{"formula": "fluorite-type PtSn2", "xc": "GGA-PBE", "electronic DOS in a window of about ±0.2 eV centered on the Fermi energy [states/eV per atom]": 0.361, "Voigt–Reuss–Hill shear modulus [GPa]": 24.58, "isotropic Young's modulus in the Voigt–Reuss–Hill (VRH) scheme [GPa]": 67.71, "elastic stiffness coefficient c11 [GPa]": 132.7, "elastic stiffness coefficient c12 [GPa]": 71.63, "elastic stiffness coefficient c44 [GPa]": 21.26}
{"formula": "B2 MgAg", "sg": "Pm-3m", "case": "at 8 GPa", "xc": "GGA-PBE", "electronic DOS in a window of about ±0.2 eV centered on the Fermi energy [states/eV per atom]": 0.276, "average band velocity magnitude at E_F [10⁵ m/s]": 12.97}
{"formula": "Au3La", "sg": "P4/mmm, no. 123", "xc": "GGA-PBEsol", "electronic DOS in a window of about ±0.2 eV centered on the Fermi energy [states/eV per atom]": 0.461, "average band velocity magnitude at E_F [10⁵ m/s]": 6.292, "Voigt–Reuss–Hill shear modulus [GPa]": 19.10, "isotropic Young's modulus in the Voigt–Reuss–Hill (VRH) scheme [GPa]": 54.04, "elastic stiffness coefficient c11 [GPa]": 127.3, "elastic stiffness coefficient c12 [GPa]": 92.35}
{"formula": "fcc palladium", "xc": "rSCAN", "electronic DOS in a window of about ±0.2 eV centered on the Fermi energy [states/eV per atom]": 2.077, "average band velocity magnitude at E_F [10⁵ m/s]": 2.919}